optB88-vdW gives HfTiS4 [P-3m1] a calculated lowest direct bandgap of 0.492 eV.
r2SCAN gives Y6ScAlN8 [R-3m] a heat of formation of -1.87 eV/atom.